1. monoclinic Ga2O3, Ca(Ga)-V(O) complex, CN(O site) = 3 Ga at 1.91 Å on average, CN(Ga site) = 6 O at 2.00 Å on average, total moment 1 μ_B in the 0 charge state and 0 μ_B in the -1 charge state, using the metastable structure of the -1 charge state: r2SCAN meta-GGA (remark: one charge is never the lowest (negative U); such values missed their lab check) E_rel (q = 0, from the q = -1 geometry) 1.31 eV, electron–phonon coupling strength (Huang–Rhys factor) in charge state 0, from the geometry of charge state -1 51, effective harmonic phonon energy of the q = 0 potential energy curve in the 0/-1 configuration coordinate diagram 22 meV, E_rel (q = -1, from the q = 0 geometry) 1.06 eV, electron–phonon coupling strength (Huang–Rhys factor) in charge state -1, from the geometry of charge state 0 40, effective harmonic phonon energy of the q = -1 potential energy curve in the 0/-1 configuration coordinate diagram 21 meV